Calculated properties

MgMn₂Ge₂ (I4/mmm) / r2SCAN / net magnetic moment μ 0.0 μB/atom
AcIr₂ (Fd3̄m) / r2SCAN / net magnetic moment μ 0.0 μB/atom
K₂BaVAs₂ (C2/m) / r2SCAN / net magnetic moment μ 0.5 μB/atom
Mo₄Co₂N (Fd3̄m) / r2SCAN (remark: the magnetic order is undecided) / net magnetic moment μ 0.3 μB/atom
RbTlRe₂O₈ (I4̄) / r²SCANh / net magnetic moment μ 0.0 μB/atom
thallium monosulfide (Cmce) / r²SCAN+rVV10 / net magnetic moment μ 0.0 μB/atom
ordered Mg₃.₅Cd₁.₅Tl₂ (R3) / r2SCAN / net magnetic moment μ 0.0 μB/atom
NaClO4 (C2221) / PBE / net magnetic moment μ 0.0 μB/atom